Calculated properties

1. EuCuO2 (space group R-3m): r2SCAN density 6.27 g/cm³, energy above competing phases -7 meV/atom, cohesive energy 5.12 eV/atom
2. Co3MnB4 (space group Pm): r2SCAN density 7.30 g/cm³, energy above competing phases 56 meV/atom, cohesive energy 5.55 eV/atom, states at Fermi level 0.44 per eV per atom
3. NiLi2N (space group P-3m1): r2SCAN volume 10.6 Å³/atom
4. Be2VMg (space group Pmm2): r2SCAN density 2.94 g/cm³, energy above competing phases 178 meV/atom, cohesive energy 3.50 eV/atom, states at Fermi level 0.42 per eV per atom
5. IrCaSb (space group Pnma): r2SCAN volume 21.5 Å³/atom
6. (103) ZnLa2O2 surface (space group I4/mmm): r2SCAN work function 2.41 eV
7. V3O4 (space group C2/c): r²SCAN+U density 4.72 g/cm³, energy above competing phases 23 meV/atom
8. Ba2K2SCl4 (space group Cmc2_1): r2SCAN energy of formation -2.45 eV/atom